Calculated properties

1. a-InGaZnO4 (low density, 5.53 g/cc), In atom (neighbours O at 2.12, 2.15 and 2.17 Å; H at 1.78 Å; nearest metal Ga at 3.34 Å; 1.78 Å from the defect) at an O vacancy with one H 2.6 Å away (charge 0; as H on metal; the missing O was bonded to 4 In; the metals nearest to the vacant site are In at 2.1 Å, In at 2.2 Å, In at 2.6 Å, In at 2.7 Å and Ga at 3.6 Å): LAK on r2SCAN geometries (remark: not checked against measurements; a learned potential made the glass; the isotropic part lacks core polarization; this form is never the stable one in HSE06) isotropic ¹¹⁵In hyperfine coupling 635 MHz, principal ¹¹⁵In hyperfine value (smallest in size) 566 MHz, principal ¹¹⁵In hyperfine value (middle in size) 567 MHz, principal ¹¹⁵In hyperfine value (largest in size) 773 MHz
2. amorphous In-Ga-Zn-O (In:Ga:Zn = 3:1:1), In atom (neighbours O at 2.14, 2.15, 2.21, 2.26, 2.27 and 2.31 Å; nearest metal Ga at 3.21 Å; 4.72 Å from the defect) at an O vacancy holding one H (charge 0; as H on metal; the missing O was bonded to 3 In; nearest metals In at 2.0 Å, In at 2.1 Å, In at 2.1 Å, Ga at 3.5 Å and In at 3.8 Å): HSE06 on r2SCAN geometries (remark: not checked against measurements; a learned potential made the glass; it may ionize in a larger cell; this method's Ga and In couplings were 30 to 70% too small in two measured radicals; the isotropic part lacks core polarization; this form is never the stable one in HSE06) isotropic ¹¹⁵In hyperfine coupling 103 MHz, principal ¹¹⁵In hyperfine value (smallest in size) 101 MHz, principal ¹¹⁵In hyperfine value (middle in size) 101 MHz, principal ¹¹⁵In hyperfine value (largest in size) 109 MHz
3. amorphous In-Ga-Zn-O (In:Ga:Zn = 5:1:6), In atom (neighbours O at 2.14, 2.18, 2.19 and 2.21 Å; H at 1.88 Å; nearest metal In at 3.10 Å; 1.88 Å from the defect) at an O vacancy with one H 3.5 Å away (charge 0; as H on metal; the missing O was bonded to 3 In; the metals nearest to the vacant site are In at 2.0 Å, In at 2.3 Å, In at 2.5 Å, In at 2.8 Å and Zn at 3.4 Å): LAK on r2SCAN geometries (remark: not checked against measurements; a learned potential made the glass; it may ionize in a larger cell; the isotropic part lacks core polarization; this form is never the stable one in HSE06) isotropic ¹¹⁵In hyperfine coupling 103 MHz, principal ¹¹⁵In hyperfine value (smallest in size) 92.0 MHz, principal ¹¹⁵In hyperfine value (middle in size) 95.0 MHz, principal ¹¹⁵In hyperfine value (largest in size) 123 MHz
4. amorphous In-Ga-Zn-O (In:Ga:Zn = 1:1:2), In atom (neighbours O at 2.05, 2.11, 2.11, 2.12 and 2.13 Å; nearest metal Zn at 2.94 Å; 5.02 Å from the defect) at an O vacancy with one H 3.4 Å away (charge 0; as H on metal; the missing O was bonded to 2 Ga and 1 Zn; the metals nearest to the vacant site are Ga at 1.3 Å, Ga at 2.0 Å, Zn at 2.6 Å, Zn at 3.1 Å and Zn at 3.4 Å): LAK on r2SCAN geometries (remark: not checked against measurements; a learned potential made the glass; the isotropic part lacks core polarization; this form is never the stable one in HSE06) isotropic ¹¹⁵In hyperfine coupling 87.0 MHz, principal ¹¹⁵In hyperfine value (smallest in size) 83.0 MHz, principal ¹¹⁵In hyperfine value (middle in size) 83.0 MHz, principal ¹¹⁵In hyperfine value (largest in size) 94.0 MHz
5. amorphous In-Ga oxide (In:Ga = 1:2), metal with the most spin at an O vacancy holding one H (charge 0; with one electron trapped on metals): LAK on r2SCAN geometries (remark: not checked against measurements; a learned potential made the glass; the isotropic part lacks core polarization; such forms are almost never the stable ones; some sites may ionize in a larger cell) isotropic ¹¹⁵In hyperfine coupling (mean over 8 sites where that is In) 5537 MHz, isotropic ¹¹⁵In hyperfine coupling (lowest of 8 sites where that is In) 2413 MHz, isotropic ¹¹⁵In hyperfine coupling (highest of 8 sites where that is In) 9283 MHz, scatter (1σ) of the isotropic ¹¹⁵In hyperfine coupling (over 8 sites where that is In) 2577 MHz
6. amorphous In-Ga-Zn-O (In:Ga:Zn = 2:3:1), In atom (neighbours O at 2.13, 2.13, 2.15, 2.15, 2.24 and 2.44 Å; nearest metal Zn at 3.02 Å; 4.35 Å from the defect) at an O vacancy holding one H (charge 0; as H on metal; the missing O was bonded to 1 In, 1 Ga and 1 Zn; nearest metals Ga at 1.9 Å, Zn at 2.0 Å, In at 2.1 Å, In at 3.2 Å and In at 3.2 Å): r2SCAN (remark: not checked against measurements; a learned potential made the glass; it may ionize in a larger cell; this method's Ga and In couplings were 30 to 70% too small in two measured radicals; the isotropic part lacks core polarization; this form is never the stable one in HSE06) isotropic ¹¹⁵In hyperfine coupling 231 MHz, principal ¹¹⁵In hyperfine value (smallest in size) 229 MHz, principal ¹¹⁵In hyperfine value (middle in size) 230 MHz, principal ¹¹⁵In hyperfine value (largest in size) 232 MHz
7. amorphous In-Ga-Zn oxide (In:Ga:Zn = 4:2:3), In atom (neighbours O at 2.11, 2.11, 2.19 and 2.29 Å; nearest metal Zn at 3.28 Å; 2.32 Å from the defect) with the most spin in its sphere at an O vacancy holding one H (charge 0; as H on metal; the missing O was bonded to 3 In; nearest metals In at 2.1 Å, In at 2.2 Å, In at 2.3 Å, Ga at 3.0 Å and Zn at 3.4 Å): HSE06 on r2SCAN geometries (remark: not checked against measurements; a learned potential made the glass; it may ionize in a larger cell; this method's Ga and In couplings were 30 to 70% too small in two measured radicals; the isotropic part lacks core polarization; this form is never the stable one in HSE06) isotropic ¹¹⁵In hyperfine coupling 6285 MHz, principal ¹¹⁵In hyperfine value (smallest in size) 6230 MHz, principal ¹¹⁵In hyperfine value (middle in size) 6246 MHz, principal ¹¹⁵In hyperfine value (largest in size) 6380 MHz
8. amorphous In-Ga-Zn-O (In:Ga:Zn = 1:1:4), In atom (neighbours O at 2.07, 2.13, 2.15, 2.16 and 2.36 Å; nearest metal Zn at 3.03 Å; 4.94 Å from the defect) at an O vacancy (charge +1; the missing O was bonded to 4 Zn; nearest metals Zn at 1.8 Å, Zn at 2.1 Å, Zn at 3.1 Å, Zn at 3.2 Å and In at 3.4 Å): r2SCAN (remark: not checked against measurements; a learned potential made the glass; it may ionize in a larger cell; this method's Ga and In couplings were 30 to 70% too small in two measured radicals; the isotropic part lacks core polarization; this form is never the stable one in HSE06) isotropic ¹¹⁵In hyperfine coupling 121 MHz, principal ¹¹⁵In hyperfine value (smallest in size) 119 MHz, principal ¹¹⁵In hyperfine value (middle in size) 120 MHz, principal ¹¹⁵In hyperfine value (largest in size) 124 MHz